Calculated properties

crystal, symmetry, system, theory, result
O1-nickel dioxide, "P-3m1, No. 164", +0.5% biaxial strain in the (0001) plane, PBE+D3(BJ), V/N 10.1 Å^3/atom
NiFe2, "P-3m1, No. 164", -0.75% biaxial strain in the (10-10) plane, revPBE, net magnetic moment μ 1.87 μB per atom
AgRbCl2, "P4/mmm, No. 123", -, PET-OMat-S (machine-learned potential), bulk modulus B_0 24 GPa
ordered GaP0.4As0.4Sb0.2, "R3m, No. 160", -0.8% biaxial strain in the (10-10) plane, PBE, calculated bandgap 0.00 eV
ordered Ga0.5Al0.5As, "Cm, No. 8", +2% biaxial strain in the (001) plane, PBEsol, effective mass of electrons 0.07 mₑ
MnVO4, Cmmm, -, LDA, "near-Fermi-level density of states (DOS, window half-width ≈ 0.2 eV) 0.522 states/eV per atom; spin polarisation of the electronic states near the Fermi level -36.69 %; largest on-site spin moment 2.312 μ_B"
ordered Mg0.4Zn0.6O, "Cm, No. 8", +1.5% uniaxial strain along [100], rigid-ion Morse (force field), V/N 11.9 Å^3/atom
ordered AlSb0.5As0.5, "P3m1, No. 156", -, PET-OMat-S (machine-learned potential), modulus of rigidity (Hill average) 32.01 GPa; isotropic Young's modulus in the Voigt–Reuss–Hill (VRH) scheme 80.84 GPa; C11 102.6 GPa; C12 38.35 GPa; C13 27.99 GPa; C33 117.0 GPa